{"formula": "MgZrO3", "sg": "Cm", "case": "-3.6% biaxial strain in the (001) plane", "xc": "WC", "theoretical minimum vertical band gap [eV]": 2.799}
{"formula": "ZrPb3S8", "case": "ultrathin sheet, using the ZrSn3S8 cell parameters", "xc": "hybrid DFT (HSE06)", "theoretical minimum vertical band gap [eV]": 1.107}